HSE06-D3(BJ)//r²SCAN+rVV10 run on HfO2(-111) (monoclinic, fluorinated surface, 18.3 F/nm²), reaction Hf(NMe2)3* + F* → Hf vacancy + HfF(NMe2)3(g) at a top Hf atom (originally bonded to 6 F; already out on the surface, 6.3 Å from its lattice site), in a rebuilt form of the surface, 1.31 nm² cell (remark: not checked against measurements; the last uptake includes an O atom's return to its site; the surface has many rebuilt forms, and lower ones may exist; the surface is metastable, as it has a lower form) finished: desorption energy of the volatile etch product = 2.83 eV